Simulation summary

Li₂HgGeS₂Te₂ in Fmm2 / DFT (r2SCAN) (remark: doubtful) / electron effective mass m*: 0.23 m_0
InAl4Sb5 in I-4m2 / hybrid DFT (HSE06) / min. optical phonon freq. at Γ (imag. as negative): 44.19 cm⁻¹
Sn2SSe in Pmn21 / hybrid DFT (HSE06) / calculated bandgap energy: 1.05 eV
ordered TiGe₀.₂₅Si₁.₇₅ in P4mm / DFT (LDA) / calculated bandgap energy: 0.00 eV